First-principles data

We ran HSE06 on r2SCAN geometries on a Zn atom (bonded to 4 O; 3.88 Å from the defect) at interstitial H (charge +1; as a hydroxyl; nearest metals In at 2.6 Å, In at 2.6 Å, In at 3.0 Å, Ga at 3.0 Å and Zn at 3.3 Å) in reduced-density amorphous InGaZnO₄ (ρ = 4.75 g cm⁻³) (remark: such values missed their lab check; a learned potential made the glass) and found that its C_Q(⁶⁷Zn) is -28.1 MHz.